Calculated properties

hybrid DFT (HSE06) run on Ti2NiAs [P2_1/m, #11], (001)-oriented surface, 13.1 Å thick finished: calculated band gap = 0.00 eV
SOGGA11 run on TiAu2Sn [P4/mmm, #123], neutral Ti_Au, supercell size: 32 atoms, reference: pure elements (remark: doubtful: it includes the strain energy of another functional's geometry) finished: formation energy = -0.41 eV
hybrid DFT (HSE06) run on CaWO4 [I4_1/amd, #141], Nb_W, 1 of 6 replaced finished: calculated width of the largest electronic gap close to E_F = 5.006 eV, calculated HOMO-LUMO energy gap ΔE_HL = 0.693 eV, total spin magnetic moment of the cell = 1 μB, maximum local spin moment = 0.255 μB
SCAN+rVV10 run on InB2P2As [P3m1] (remark: doubtful: it includes the strain energy of another functional's geometry) finished: formation enthalpy = 0.06 eV/atom
HSE03 run on RuWO5 [Pmma, #51], (100)-oriented surface, 7.7 Å thick finished: calculated band gap = 0.00 eV
r²SCAN+D3(BJ) run on RaPo3 [P4/mbm, #127] finished: calculated width of the largest electronic gap close to E_F = 0.882 eV, calculated HOMO-LUMO energy gap ΔE_HL = 0.882 eV
PET-OMat-S (machine-learned potential) run on Nb4CuSi [P4/mcc, #124], Ag_Cu, 1 of 8 replaced finished: energy of substitution = 1.15 eV
DFT-PBEsol run on TaCo2 [Fd-3m, #227], In_Co, 1 of 16 replaced (remark: doubtful) finished: total spin magnetic moment of the cell = 0.307 μB
DFT (LDA) run on Sb2SSeTe [Cm, #8] (remark: doubtful: it includes the strain energy of another functional's geometry) finished: formation enthalpy = -0.17 eV/atom
DFT (r2SCAN) run on Au3Ag [Pmm2, #25], neutral v_Ag, 32-atom simulation cell finished: reflectance at 589 nm = 77.77 %, optical constant n at 589 nm = 0.696, optical extinction coefficient at a wavelength of 589 nm = 3.106, optical constant n at 193 nm = 1.349, optical extinction coefficient at a wavelength of 193 nm = 1.337
AM05 run on PdAg3 [P6_3/mmc, #194] finished: average DOS within approximately ±0.4 eV of the Fermi level = 0.297 states/eV per atom
r²SCAN+rVV10 run on W3MoS3Se5 [Pm, #6], Fe_Mo, 1 of 4 replaced finished: calculated width of the largest electronic gap close to E_F = 0.282 eV, calculated HOMO-LUMO energy gap ΔE_HL = 0.282 eV
PBEsol+SOC run on chalcopyrite AgInSe2 [I-42d], Co substituting for In, 1 in 8 (remark: doubtful: the moment doesn't fit the electron count, so bands are partly filled on this k-mesh) finished: total spin magnetic moment of the cell = 2.647 μB, maximum local spin moment = 2.004 μB, magnitude of the largest atomic orbital magnetic moment = 0.160 μB
vdW-DF3-opt2 run on Si4C [R-3m] finished: calculated band gap = 0.00 eV [experiment: Si0.8C0.2 (alloy, amorphous): band gap 2.0 eV (film, plasma-deposited from SiH4 and C2H4)]
SG4 run on Nb4NiPt3 [Fmm2] finished: average DOS within approximately ±0.4 eV of the Fermi level = 0.888 states/eV per atom
r²SCAN+SOC run on TiV2WN2 [Imm2] (remark: doubtful: it includes the strain energy of another functional's geometry) finished: formation enthalpy = -0.88 eV/atom
PET-OMat-S (machine-learned potential) run on NbRhNi [Amm2, #38], (100)-oriented surface, 13.5 Å thick finished: surface formation energy = 2.28 J/m^2
hybrid DFT (HSE06) run on Pt3Ag5 [P4/mmm, #123], neutral v_Pt (next to 4 Ag and 8 Pt), 32-atom supercell, Pt-rich conditions (remark: doubtful: it includes the strain energy of another functional's geometry) finished: formation energy = 0.90 eV
DFT (r2SCAN) run on MgHgBeS3 [P3m1, #156], (11-20)-oriented surface, 5.8 Å thick finished: ionization potential (IP) = 6.05 eV
r²SCAN+SOC run on LiAgHgBr4 [I-4, #82] finished: hole conductivity effective mass (directional harmonic mean) = 0.858 m_e, energy relative to the composition-weighted average of Li2HgBr4 and Ag2HgBr4 in their I-4 forms = 0.886 meV/atom
DFT (r2SCAN) run on HfCoGe [P4/nmm, #129], neutral v_Ge, 24-atom simulation cell finished: average DOS within approximately ±0.4 eV of the Fermi level = 0.604 states/eV per atom
DD-RSH-CAM run on Mg2TiGeN4 [Pmn2_1, #31] finished: calculated band gap = 4.71 eV
r²SCAN+rVV10 run on ordered MoSe0.5Te1.5 [Cm, #8], 2D form, layer count 3 (remark: doubtful) finished: ionization potential (IP) = 5.33 eV
PET-OMAD-S (machine-learned potential) run on Rh2PdAl3 [P4/mmm, #123] finished: Hill shear modulus = 69.22 GPa, E_VRH = 183.7 GPa, C11 = 282.3 GPa, C12 = 108.3 GPa, C13 = 158.6 GPa, C33 = 189.1 GPa